Computed values

| Compound | System | Theory | Remark | Quadrupole coupling C_Q of ¹⁷O [MHz] |
|---|---|---|---|---|
| InGaZnO4 in a low-density amorphous state at 5.53 g/cm³ | O atom (bonded to 1 In and 2 Zn at 1.84 to 2.11 Å), quenched, defect-free, sample ID 3 | HSE06 on r²SCAN geometries | such values missed their lab check; a learned potential made the glass | 4.44 |